Calculated properties

Within AM05, CoPt<sub>2</sub>Ni [Pmmm] (-4.5% biaxial strain in the (001) plane, other dimensions held) is found to have a density of states within about 0.2 eV of the Fermi energy of 1.257 states/eV per atom, an avg. Fermi velocity v<sub>F</sub> of 3.110 10⁵ m/s, a spin polarization around the Fermi energy of -18.54 % and a highest spin magnetic moment among all atomic sites of 1.617 Bohr magnetons.

SnPtS4 [P-3m1] was studied in rev-vdW-DF2, where its bulk modulus equals 43 GPa.